TeF4 (P212121), (100) surface, ending in F over F (out of TeF), F, Te (out of TeF), F and F, from the bulk band edges by HSE06 hybrid DFT → ionization potential (IP) 9.88 eV
rhombohedral ordered Sn$_{0.5}$Ge$_{0.5}$Te (#166), (10$\bar{1}$1) slab, terminated by half a plane of Ge, with Te beneath, from the bulk band edges by HSE06 hybrid DFT → ionization potential (IP) 4.30 eV
orthorhombic Bi$_6$Cr$_2$O$_{15}$ (#37), (100) slab, terminated by half a plane of O, with O and O beneath, from the bulk band edges by r2SCAN meta-GGA → ionization potential (IP) 6.88 eV
rhombohedral B$_6$Ba$_2$CdO$_{12}$ (#148), (0001) slab, Ba-terminated, with 3 O beneath, from the bulk band edges by HSE06 hybrid DFT → ionization potential (IP) 6.35 eV
FeSi-type OsSi (P213), (111) surface, ending in half a plane of Os over 3 Si, from the bulk band edges by r2SCAN meta-GGA → ionization potential (IP) 4.83 eV
weberite-type Ag$_2$F$_7$GaMg, (110) slab, terminated by half a plane of F, with F and F beneath, from the bulk band edges by r2SCAN meta-GGA → ionization potential (IP) 6.78 eV
monoclinic IrLa$_2$MgO$_6$ (#14), (010) slab, terminated by half a plane of O, with half a plane of O, La, O, MgIr, O, La and 2 O beneath, from the bulk band edges by HSE06 hybrid DFT → ionization potential (IP) 5.08 eV
monoclinic HfO$_4$Zn$_2$ (#12), (100) slab, Zn-terminated, with O beneath, from the bulk band edges by HSE06 hybrid DFT → ionization potential (IP) 7.14 eV